Calculated properties

According to optB88-vdW, Ag3YMg2 in P4/mmm, no. 123 has a formation energy of -0.29 eV/atom.

At the RPA@PBEsol level, RuNi2Co in I4/mmm, no. 139 (remark: doubtful: it includes the strain energy of another functional's geometry) shows an energy of mixing ΔE_mix (reference states: CoNi3 and CoRu3, both in space group P4/mmm) of 139.5 meV atom⁻¹.